1. amorphous HfO2 with 6.7 OH per nm², reaction O-H* + Hf(NMe2)4 → O-Hf(NMe2)3* + HNMe2 (Hf(NMe2)4 = tetrakis(dimethylamido)hafnium) at a full inhibitor layer of FC6H4NH2 (bound by FC6H4NH2 + OH* → C6H5NF* + H2O; 3.3 per nm²), 1.19 nm² cell: rev-vdW-DF2//r2SCAN+rVV10 (remark: not checked against measurements; a surface atom is drawn up, over an unknown barrier; one patch of a glass that a learned potential made; the inhibitors move aside, over an unknown barrier) reaction energy before product desorption, relative to the separated reactants -0.10 eV, ΔE, separated reactants → separated products -0.17 eV